When rhombohedral PtAl4Si(10-10) surface (R-3m) (6.1-Å-thick slab) is calculated with PBEsol, the surface energy γ is 1.3 J/m².
We ran mBEEF on orthorhombic MnFeGe(0 1 0) surface (Pmmn) (9.4-Å-thick slab) (remark: doubtful: it includes the strain energy of another functional's geometry) and found that its surface energy γ is 1.7 J/m².
We ran PBEsol on trigonal Co7Ni2(0001) surface (P-31m) (12.0-Å-thick slab) and found that its surface energy γ is 2.6 J/m².
We ran EAM (force field) on tetragonal Pt3Ag2(1 1 0) surface (I4/mmm) (5.9-Å-thick slab) and found that its surface energy γ is 1.7 J/m².
We ran SCAN+rVV10 on the (001) surface of Sc2N (I41/amd) (9.5 Å film) (remark: doubtful: it includes the strain energy of another functional's geometry) and found that its surface energy γ is 1.5 J/m².
We ran r²SCAN on the (110) surface of Ba4P2O (Cmce) (9.7 Å film) and found that its surface energy γ is 0.6 J/m².
We ran PET-OMAD-S (machine-learned potential) on the (001) surface of Sr2VN3 (C2/c) (12.2 Å film) and found that its surface energy γ is 1.0 J/m².
We ran HSE06 on orthorhombic ordered In0.2Ga0.8Sb(1 0 0) surface (Imm2) (4.4-Å-thick slab) (remark: doubtful: it includes the strain energy of another functional's geometry) and found that its surface energy γ is 0.4 J/m².
When tetragonal Ni4Cu3Al(1 0 0) surface (I4/mmm) (3.6-Å-thick slab) is calculated with HSE12s (remark: doubtful: it includes the strain energy of another functional's geometry), the surface energy γ is 1.8 J/m².
When tetragonal Mg2CdZn2Se5(1 0 0) surface (I-4m2) (6.2-Å-thick slab) is calculated with r²SCAN, the surface energy γ is 0.5 J/m².
We ran PBEsol on α-Ga2O3(11-20) surface (R-3c) (5.0-Å-thick slab) and found that its surface energy γ is 1.5 J/m².
We ran PBEsol on alpha-UO3(10-10) surface (P-3m1) (13.0-Å-thick slab) and found that its surface energy γ is 0.7 J/m².
We ran PBEsol on orthorhombic BaSr2FeO5(0 1 0) surface (Immm) (11.7-Å-thick slab) and found that its surface energy γ is 1.3 J/m².
We ran r2SCAN+SOC on monoclinic W3GaAl3Ge2(0 0 1) surface (C2) (20.0-Å-thick slab) (remark: doubtful: it includes the strain energy of another functional's geometry) and found that its surface energy γ is 2.1 J/m².
When monoclinic NbWMo2C2(0 0 1) surface (P21) (18.2-Å-thick slab) is calculated with SevenNet-l3i5 (machine-learned potential), the surface energy γ is 3.0 J/m².
When the (110) surface of Ti4MnRh3 (P4/mmm) (8.4 Å film) is calculated with PBEsol, the surface energy γ is 2.3 J/m².
When the (010) surface of NaCdAs (Pnma) (8.9 Å film) is calculated with r2SCAN+rVV10 (remark: doubtful: it includes the strain energy of another functional's geometry), the surface energy γ is 0.7 J/m².
We ran PET-OMat-S (machine-learned potential) on tetragonal CeIr2Sn2(1 0 0) surface (P4/nmm) (6.6-Å-thick slab) and found that its surface energy γ is 0.9 J/m².
We ran PET-MAD-S 1.6 (machine-learned potential) on hexagonal ScPd2Ga(10-10) surface (P63/mmc) (11.1-Å-thick slab) and found that its surface energy γ is 1.9 J/m².
When the (001) surface of VNbO4 (C2/m) (18.7 Å film) is calculated with PBEsol, the surface energy γ is 0.8 J/m².
We ran r²SCAN on trigonal BaGeOsO6(11-20) surface (P312) (5.2-Å-thick slab) and found that its surface energy γ is 0.4 J/m².
We ran r²SCAN on the (11-20) surface of Rb4BeP2 (R-3m) (11.5 Å film) and found that its surface energy γ is 0.3 J/m².
We ran HISS on fcc Zr(1 1 0) surface (14.2-Å-thick slab) (remark: doubtful: it includes the strain energy of another functional's geometry) and found that its surface energy γ is 1.8 J/m². Experiment gives Zr (α (hcp), P63/mmc) a mean surface energy of 1.9 J/m².
When tetragonal RhNiCu4(1 1 0) surface (P4/mmm) (7.3-Å-thick slab) is calculated with MACE-MPA-0 (machine-learned potential), the surface energy γ is 1.6 J/m².